Calculated properties

We ran GW (G₀W₀@r2SCAN) on Nd$_{2}$LuGa$_{5}$O$_{12}$ in I4$_{1}$/acd, #142 (start: r²SCAN) (remark: 4f levels left out) and found that its calculated band gap is 5.65 eV.